formula & case & method & remark & result \\
\hline
SiH$_2$I$_2$ adsorption complex on OH-covered amorphous InGaZnO$_4$, with 6.9 OH groups/nm² & intact molecule, surface coverage 0.86 nm^-2 & HSE06-D3//r²SCAN+rVV10 & not checked against measurements; one small patch, and a learned potential made the glass; the surface is metastable, as it has a lower form; at best metastable, as a reacted form is lower in r2SCAN+rVV10 & adsorption energy (negative if bound) -1.12 eV \\
SiMe3Cl adsorbed on hydroxylated rutile SnO2(110), with 4.7 terminal OH and 4.7 bridging OH per nm² & coverage 0.78 per nm², intact & r²SCAN+rVV10 & not checked against measurements; depends on the slab's thickness & adsorption energy (negative if bound) -0.48 eV \\
Al(C$_2$H$_5$)$_2$(CH$_3$)(ads) on Al$_3$Ta(110) with Al termination & - & RPBE//rev-vdW-DF2 & the same calculation in rev-vdW-DF2 missed its lab check & adsorption energy (negative if bound) -0.15 eV; formation energy (against Al(s), CH4(g) and H2(g)) 3.86 eV \\
Si(100)-(2×1) with one F on each dimer atom and adsorbed ClF$_3$ & intact molecule, surface coverage 0.85 nm^-2 & rev-vdW-DF2//r²SCAN+rVV10 & not checked against measurements; at best metastable, as a reacted form is lower in r2SCAN+rVV10 & adsorption energy (negative if bound) -0.46 eV \\
Si(OEt)4 adsorbed on bare α-Al2O3(0001) & intact molecule, surface coverage 0.73 nm^-2 & r²SCAN+rVV10 & not checked against measurements & adsorption energy (negative if bound) -2.50 eV \\
I2 adsorbed on Si-terminated NbSi2(10-12) & - & RPBE//rev-vdW-DF2 & the same calculation in rev-vdW-DF2 missed its lab check; some starts fell apart, so it may be short-lived & adsorption energy (negative if bound) -0.29 eV; formation energy (against HI(g) and H2(g)) -0.21 eV \\
SiMe2(NMe2)2 adsorbed on bare Co(0001) & coverage 1.19 per nm², intact & vdW-DF2 & the same calculation in r2SCAN+rVV10 missed its lab check & adsorption energy (negative if bound) -0.61 eV \\
SO$_2$/Ir(111), clean surface & intact molecule, surface coverage 0.98 nm^-2 & rev-vdW-DF2 & the same calculation in r2SCAN+rVV10 missed its lab check & adsorption energy (negative if bound) -1.63 eV \\